DFT results

Compound  Space group  System  Theory  Remark  Result
Cd5S4Te  I-4m2  (100) surface, 6.3 Å film  DFT (r2SCAN)  -  CBM depth below vacuum 3.96 eV
Pb5CdS6  C2/m  (010) surface plane, 6.2 Å thick layer  HISS  -  VBM depth below vacuum 4.60 eV
Nb2RhAu2  Immm  (110) surface plane, 9.3 Å thick layer  DFT (PBEsol)  -  mean density of states in a window of roughly ±0.2 eV centred on E_F 0.878 states/eV per atom
HfZrMoN3  P63mc  -  r2SCAN+SOC  -  mean density of states in a window of roughly ±0.4 eV centred on E_F 0.462 states/eV per atom
chalcopyrite cadmium silicon diarsenide  -  Be_Cd, 1 out of 8  DFT (r2SCAN)  -  substitution energy E_sub 0.33 eV
Fe3PtN  Pm-3m  -  DFT (PBEsol)  -  elastic stiffness constant C44 102.2 GPa; max. atomic spin moment m_s 2.454 Bohr magnetons; ν (Hill average) 0.298; polycrystalline longitudinal sound velocity 5.868 km/s; polycrystalline transverse sound velocity 3.147 km/s; elastic Debye temperature θ_D 470.7 K
Mn2FePtNi4  P-1  -  hybrid DFT (HSE06)  doubtful: it includes the strain energy of another functional's geometry  ΔE_mix vs. C2/m Fe3PtNi4 and C2/m Mn3PtNi4 79.70 meV per atom
Sc5Cu5O13  P1  -  PBEsol+DMFT  -  largest paramagnetic-state d-shell local moment at long times 0.774 Bohr magnetons; maximum equal-time d-shell moment 0.946 Bohr magnetons
D024 TiPd3  P63/mmc  -  HISS  -  mean density of states in a window of roughly ±0.4 eV centred on E_F 0.244 states/eV per atom
Ru3IrCo3  P3m1  -  DFT (PBEsol)  -  length of lattice vector a 2.640 Å; unit cell dimension c 28.64 Å
PbCdSn2Te4  Pmmm  -  DFT (PBEsol)  -  E_f -0.30 eV per atom
Mg2Al2S2Se3  -  neutral Se vacancy (3-fold site) in a sheet, 36-atom cell, from the pure elements  DFT (r2SCAN)  -  formation energy 4.29 eV